Relaxed structures from a DFT study of Mg on C's site next to Sn on C's site in C (Fd-3m)

They can include metastable forms, forms that only their symmetry keeps from distorting, and reference structures, such as a clean host or a free molecule. Many lattices were held, and may come from another functional. Learned potentials proposed many of the starting structures, and made any amorphous part.

A supercell with the defect (214 C, 1 Mg and 1 Sn atoms, charge -1, net moment 1 μB), relaxed in HSE06:
216
Lattice="0 0 10.6793 0 -10.6793 0 10.6793 0 0" pbc="T T T"
C 4.082 -6.755 0.264
C 0.43 -10.252 0.439
C 3.997 -10.256 0.419
C 7.564 -10.241 0.44
C 2.199 -8.481 0.421
C 5.812 -8.488 0.417
C 9.309 -8.485 0.433
C 0.356 -6.751 0.398
C 7.569 -6.675 0.436
C 5.798 -4.883 0.443
C 9.342 -4.899 0.447
C 7.575 -3.107 0.447
C 4.071 -3.049 0.421
C 2.224 -1.341 0.443
C 5.809 -1.309 0.439
C 9.337 -1.334 0.449
C 0.439 -3.114 0.477
Sn 2.517 -5.207 0.742
C 3.088 -9.394 1.295
C 6.68 -9.355 1.328
C 10.19 -9.382 1.33
C 1.209 -7.639 1.306
C 4.939 -7.623 1.25
C 8.443 -7.572 1.33
C 6.694 -5.768 1.328
C 10.211 -5.793 1.332
C 8.459 -3.998 1.338
C 4.956 -3.92 1.348
C 3.116 -2.209 1.337
C 6.701 -2.193 1.337
C 10.218 -2.216 1.34
C 1.319 -0.461 1.332
C 4.895 -0.439 1.328
C 8.446 -0.446 1.334
C 1.223 -3.896 1.507
C 2.197 -10.261 2.219
C 9.319 -10.251 2.225
C 5.776 -10.227 2.222
C 0.372 -8.514 2.214
C 3.937 -8.538 2.194
C 7.559 -8.455 2.222
C 9.329 -6.68 2.227
C 5.842 -6.647 2.228
Mg 3.781 -6.489 2.175
C 7.578 -4.877 2.231
C 5.833 -3.058 2.228
C 9.335 -3.108 2.237
C 0.43 -1.333 2.235
C 4.005 -1.324 2.227
C 7.57 -1.318 2.228
C 1.954 -6.819 2.267
C 0.382 -4.877 2.288
C 4.114 -4.661 2.325
C 2.201 -3.052 2.29
C 2.85 -7.798 3.02
C 1.269 -9.404 3.12
C 4.872 -9.341 3.111
C 8.441 -9.347 3.115
C 6.679 -7.557 3.116
C 10.203 -7.58 3.119
C 8.451 -5.779 3.122
C 6.72 -3.955 3.128
C 4.905 -2.196 3.125
C 8.457 -2.21 3.123
C 10.209 -0.457 3.121
C 3.105 -0.443 3.118
C 6.671 -0.432 3.115
C 1.261 -5.816 3.157
C 5.018 -5.636 3.233
C 10.194 -4.004 3.156
C 3.133 -3.922 3.172
C 1.329 -2.185 3.156
C 0.406 -10.265 4.01
C 3.993 -10.231 4.006
C 7.555 -10.226 4.005
C 2.147 -8.535 4.02
C 9.325 -8.46 4.008
C 5.769 -8.433 3.996
C 0.399 -6.683 4.041
C 7.569 -6.665 4.013
C 2.233 -4.895 4.011
C 9.325 -4.889 4.033
C 0.438 -3.109 4.025
C 7.586 -3.086 4.016
C 2.217 -1.313 4.031
C 5.788 -1.314 4.01
C 9.338 -1.336 4.011
C 4.15 -6.512 4.137
C 5.872 -4.813 4.059
C 4.01 -3.059 4.051
C 3.098 -9.354 4.896
C 10.218 -9.352 4.895
C 6.665 -9.333 4.888
C 1.313 -7.578 4.901
C 8.448 -7.563 4.898
C 4.918 -7.525 4.906
C 6.71 -5.761 4.923
C 10.212 -5.789 4.919
C 3.142 -5.748 4.918
C 1.336 -4.005 4.902
C 4.914 -3.959 4.927
C 8.458 -3.994 4.914
C 3.117 -2.194 4.923
C 6.682 -2.205 4.901
C 10.232 -2.223 4.908
C 1.323 -0.444 4.908
C 4.892 -0.432 4.896
C 8.449 -0.44 4.897
C 2.218 -10.241 5.788
C 5.781 -10.223 5.779
C 9.337 -10.237 5.787
C 0.431 -8.464 5.787
C 7.56 -8.45 5.783
C 4 -8.439 5.766
C 2.233 -6.676 5.772
C 5.812 -6.664 5.804
C 9.334 -6.676 5.795
C 0.445 -4.898 5.791
C 4.013 -4.859 5.812
C 7.586 -4.883 5.802
C 2.229 -3.108 5.795
C 5.8 -3.087 5.801
C 9.351 -3.111 5.797
C 0.442 -1.339 5.795
C 4.007 -1.316 5.796
C 7.568 -1.325 5.789
C 1.328 -9.359 6.664
C 4.892 -9.335 6.659
C 8.449 -9.346 6.671
C 3.115 -7.566 6.659
C 6.688 -7.558 6.68
C 10.225 -7.573 6.671
C 1.339 -5.79 6.668
C 4.908 -5.772 6.678
C 8.461 -5.783 6.68
C 3.124 -3.985 6.69
C 6.695 -3.993 6.675
C 10.242 -4.007 6.683
C 1.337 -2.229 6.683
C 4.903 -2.205 6.68
C 8.461 -2.221 6.68
C 10.231 -0.451 6.677
C 3.113 -0.441 6.673
C 6.675 -0.436 6.672
C 4.005 -10.236 7.547
C 2.22 -8.479 7.534
C 0.441 -6.688 7.548
C 5.815 -4.884 7.548
C 0.441 -10.247 7.561
C 7.564 -10.234 7.561
C 5.787 -8.452 7.551
C 9.339 -8.462 7.56
C 4.01 -6.674 7.554
C 7.579 -6.675 7.559
C 2.232 -4.897 7.563
C 9.347 -4.9 7.563
C 0.455 -3.125 7.577
C 4.018 -3.098 7.562
C 7.578 -3.109 7.569
C 2.23 -1.333 7.56
C 5.792 -1.325 7.564
C 9.349 -1.34 7.569
C 3.113 -9.366 8.425
C 10.226 -9.361 8.445
C 6.673 -9.344 8.444
C 1.329 -7.609 8.406
C 4.9 -7.569 8.434
C 8.451 -7.57 8.444
C 3.119 -5.788 8.438
C 6.701 -5.783 8.435
C 10.223 -5.792 8.437
C 4.939 -3.996 8.418
C 3.121 -2.21 8.442
C 4.899 -0.439 8.442
C 1.35 -4.022 8.468
C 8.466 -4.005 8.458
C 6.689 -2.217 8.452
C 10.243 -2.235 8.462
C 1.333 -0.458 8.451
C 8.456 -0.449 8.452
C 2.22 -10.249 9.33
C 5.789 -10.238 9.331
C 9.341 -10.247 9.34
C 0.428 -8.48 9.324
C 4.001 -8.49 9.301
C 7.566 -8.462 9.332
C 2.197 -6.742 9.279
C 5.82 -6.672 9.305
C 9.329 -6.689 9.33
C 0.438 -4.93 9.337
C 4.07 -4.869 9.286
C 7.575 -4.893 9.341
C 2.257 -3.113 9.34
C 5.806 -3.102 9.337
C 0.451 -1.352 9.35
C 4.014 -1.325 9.332
C 7.573 -1.334 9.343
C 9.358 -3.124 9.353
C 1.214 -5.962 10.118
C 3.285 -3.895 10.127
C 1.32 -9.365 10.216
C 4.893 -9.364 10.21
C 8.44 -9.361 10.226
C 3.118 -7.618 10.166
C 6.688 -7.569 10.214
C 10.175 -7.612 10.214
C 4.944 -5.793 10.172
C 8.456 -5.788 10.228
C 6.687 -3.997 10.232
C 10.248 -4.022 10.248
C 1.347 -2.244 10.247
C 4.936 -2.18 10.229
C 8.463 -2.227 10.235
C 3.114 -0.457 10.218
C 10.231 -0.459 10.232
C 6.685 -0.437 10.229
